- beta-Y2Si2O7 in C2/m, silver incorporated on the yttrium sublattice, 16.7% Ag substitution: DD-RSH-CAM (remark: doubtful) computed maximum bandgap in the neighbourhood of the Fermi energy 4.386 eV
- Zr2TiSe6 in P-3m1: HSE06+D3(BJ) computed maximum bandgap in the neighbourhood of the Fermi energy 0.583 eV, computed energy separation between the highest filled and lowest empty states 0.583 eV
- SrZnB2O5 in C2: HSE06 hybrid DFT computed maximum bandgap in the neighbourhood of the Fermi energy 5.531 eV, computed energy separation between the highest filled and lowest empty states 5.531 eV
- RhSnS in P-1: HSE06 hybrid DFT computed maximum bandgap in the neighbourhood of the Fermi energy 0.544 eV, computed energy separation between the highest filled and lowest empty states 0.544 eV